crystal & system & functional & remark & result \\
\hline
a-HfO$_{2}$ with a surface OH coverage of 6.7 per nm² & (cyclopentadienyl)tris(dimethylamido)hafnium adsorbed on a full inhibitor layer of ethanethiol (bound by EtSH + OH* → C2H5S* + H2O; 3.3 per nm²), surface cell area 1.19 nm² & transition-state theory on r2SCAN+rVV10 & not checked against measurements; one patch of a glass that a learned potential made; with estimated vibrations & Arrhenius parameter E$_{a}$ of molecular desorption at 250 °C 0.77 eV; log10 of the prefactor of molecular desorption in s⁻¹ at 250 °C 19.1; common logarithm of k$_{des}$ in s⁻¹ for the molecularly adsorbed species leaving intact at 150 °C 9.9; common logarithm of k$_{des}$ in s⁻¹ for the molecularly adsorbed species leaving intact at 250 °C 11.7; common logarithm of k$_{des}$ in s⁻¹ for the molecularly adsorbed species leaving intact at 350 °C 12.8 \\
bare Cu(111) & p-toluidine adsorbed, 0.88 nm² cell & transition-state theory on optB88-vdW//r2SCAN+rVV10 & not checked against measurements & Arrhenius parameter E$_{a}$ of molecular desorption at 250 °C 1.00 eV; common logarithm of k$_{des}$ in s⁻¹ for the molecularly adsorbed species leaving intact at 150 °C 5.8; common logarithm of k$_{des}$ in s⁻¹ for the molecularly adsorbed species leaving intact at 250 °C 8.2; common logarithm of k$_{des}$ in s⁻¹ for the molecularly adsorbed species leaving intact at 350 °C 9.7; common logarithm of k$_{des}$ in s⁻¹ for the molecularly adsorbed species leaving intact at 450 °C 10.8 \\
bare Mo(110) & MoO2Cl2 adsorbed on a full inhibitor layer of ethanol (bound by EtOH → C2H5O* + ½ H2; 5.9 per nm²), 1.54 nm² cell & transition-state theory on r2SCAN+rVV10 & not checked against measurements; it binds more strongly between the inhibitors; the adsorbed precursor is ionized, so this holds only at about one per cell; with estimated vibrations & Arrhenius parameter E$_{a}$ of molecular desorption at 400 °C 1.10 eV; log10 of the prefactor of molecular desorption in s⁻¹ at 400 °C 16.4; common logarithm of k$_{des}$ in s⁻¹ for the molecularly adsorbed species leaving intact at 250 °C 5.8; common logarithm of k$_{des}$ in s⁻¹ for the molecularly adsorbed species leaving intact at 400 °C 8.2; common logarithm of k$_{des}$ in s⁻¹ for the molecularly adsorbed species leaving intact at 550 °C 9.7 \\
β-Si3N4(0001) with 6.0 OH and 6.0 NH per nm² & tetrakis(ethylmethylamido)hafnium adsorbed, 1.50 nm² cell & transition-state theory on rev-vdW-DF2//r2SCAN+rVV10 & not checked against measurements; the slab has a lower form & Arrhenius parameter E$_{a}$ of molecular desorption at 250 °C 0.92 eV; common logarithm of k$_{des}$ in s⁻¹ for the molecularly adsorbed species leaving intact at 150 °C 9.3; common logarithm of k$_{des}$ in s⁻¹ for the molecularly adsorbed species leaving intact at 250 °C 11.5; common logarithm of k$_{des}$ in s⁻¹ for the molecularly adsorbed species leaving intact at 350 °C 12.9 \\
W (110), bare & Si2Cl6 adsorbed on a full inhibitor layer of butanethiol (bound by BuSH → C4H9* + S* + ½ H2; 2.7 per nm²), surface cell area 1.48 nm² & transition-state theory on optB88-vdW//r2SCAN+rVV10 & not checked against measurements; with estimated vibrations & Arrhenius parameter E$_{a}$ of molecular desorption at 400 °C 0.71 eV; common logarithm of k$_{des}$ in s⁻¹ for the molecularly adsorbed species leaving intact at 250 °C 10.0; common logarithm of k$_{des}$ in s⁻¹ for the molecularly adsorbed species leaving intact at 400 °C 11.5; common logarithm of k$_{des}$ in s⁻¹ for the molecularly adsorbed species leaving intact at 550 °C 12.5 \\
a-WO$_{3}$ surface (4.1 OH nm⁻²) representing the native oxide of tungsten & MoO2Cl2 adsorbed on a full inhibitor layer of acetic acid (bound by AcOH + OH* → C2H3O2* + H2O; 3.4 per nm²), surface cell area 1.46 nm² & transition-state theory on ωB97M-V//r2SCAN+rVV10 & not checked against measurements; one patch of a glass that a learned potential made; with estimated vibrations & Arrhenius parameter E$_{a}$ of molecular desorption at 400 °C 0.85 eV; common logarithm of k$_{des}$ in s⁻¹ for the molecularly adsorbed species leaving intact at 250 °C 9.6; common logarithm of k$_{des}$ in s⁻¹ for the molecularly adsorbed species leaving intact at 400 °C 11.5; common logarithm of k$_{des}$ in s⁻¹ for the molecularly adsorbed species leaving intact at 550 °C 12.6 \\
Ru (0001), bare & dicarbonyl(cyclopentadienyl)(ethyl)ruthenium adsorbed on a full inhibitor layer of acetylacetone (enol) (bound by Hacac → C5H7O2* + ½ H2; 2.5 per nm²), less one molecule per cell,, surface cell area 1.57 nm² & transition-state theory on rev-vdW-DF2//r2SCAN+rVV10 & not checked against measurements; it binds more strongly between the inhibitors; rates may be too high at low temperature; with estimated vibrations & Arrhenius parameter E$_{a}$ of molecular desorption at 250 °C 0.63 eV; common logarithm of k$_{des}$ in s⁻¹ for the molecularly adsorbed species leaving intact at 150 °C 10.4; common logarithm of k$_{des}$ in s⁻¹ for the molecularly adsorbed species leaving intact at 250 °C 11.8; common logarithm of k$_{des}$ in s⁻¹ for the molecularly adsorbed species leaving intact at 350 °C 12.8 \\
a-SiO$_{2}$ with a surface OH coverage of 4.1 per nm² & H2O adsorbed on a full inhibitor layer of acetic acid (bound by AcOH + OH* → C2H3O2* + H2O; 3.4 per nm²), surface cell area 1.45 nm² & transition-state theory on rev-vdW-DF2//r2SCAN+rVV10 & r2SCAN+rVV10 missed its lab check on layers' densities and losses; one patch of a glass that a learned potential made; the slab has a lower form & Arrhenius parameter E$_{a}$ of molecular desorption at 250 °C 0.45 eV; common logarithm of k$_{des}$ in s⁻¹ for the molecularly adsorbed species leaving intact at 150 °C 10.7; common logarithm of k$_{des}$ in s⁻¹ for the molecularly adsorbed species leaving intact at 250 °C 11.8; common logarithm of k$_{des}$ in s⁻¹ for the molecularly adsorbed species leaving intact at 350 °C 12.5; common logarithm of k$_{des}$ in s⁻¹ for the molecularly adsorbed species leaving intact at 450 °C 12.9 \\